SrTiN2(001)/AlInAs2(001) [zincblende (100)]; r²SCAN+rVV10; separation work 0.81 J/m²; minimum atom–atom distance between film and substrate 2.12 Å; interface dipole potential step ΔV -1.65 eV
Cd(0001) on top of B-terminated NbB2(0001); r²SCAN+rVV10; ideal work of separation (W_sep) 1.80 J/m²; contact angle θ 0 deg; interfacial distance 2.33 Å
NiSb(10-10)/Cr2AlC(0001); r²SCAN+rVV10; separation work 2.80 J/m²; minimum atom–atom distance between film and substrate 2.54 Å; CPD -0.08 eV
F-43m AlAs(110) on P-4m2 Ga2AsP(100) [zincblende (110)]; r²SCAN+rVV10; separation work 2.04 J/m²; d_min across the interface 2.37 Å; interfacial dipole shift -0.11 eV
cubic CdS(110)/NaYS2(10-14); r²SCAN+rVV10; separation work 0.67 J/m²; minimum atom–atom distance between film and substrate 2.63 Å; interface dipole potential step ΔV 1.32 eV
Ir(001) on top of SrMoO4(112); r²SCAN+rVV10 (remark: this method failed a lab check: a work of adhesion's change between two substrates); ideal work of separation (W_sep) 0.99 J/m²; W_adh (upper limit 2 × metal surface energy) 0.99 J/m²; contact angle θ 136 deg
CsHgF3(100)/MgS(100); r²SCAN+rVV10; separation work 1.53 J/m²; minimum atom–atom distance between film and substrate 1.89 Å; interface dipole potential step ΔV -0.40 eV
Sr2Ru3O10(10-1)/NaInS2(10-14); r²SCAN+rVV10 (remark: this method failed a lab check: work of separation); separation work 0.83 J/m²
ScPt(110)/Ta2O5(110); r²SCAN+rVV10 (remark: this method failed a lab check: work of separation); separation work 1.77 J/m²
Ag(100)/SiC2N4(100); r²SCAN+rVV10 (remark: this method failed a lab check: work of separation); separation work 1.01 J/m²
Ru(0001) on top of ZnTiO3(0001); r²SCAN+rVV10 (remark: this method failed a lab check: a work of adhesion's change between two substrates); ideal work of separation (W_sep) 1.40 J/m²; W_adh (upper limit 2 × metal surface energy) 1.40 J/m²; contact angle θ 125 deg
P63/mmc RhTe(10-10) on P63/mmc Nb2AlC(0001); r²SCAN+rVV10; separation work 3.47 J/m²; minimum atom–atom distance between film and substrate 2.50 Å; CPD -0.03 eV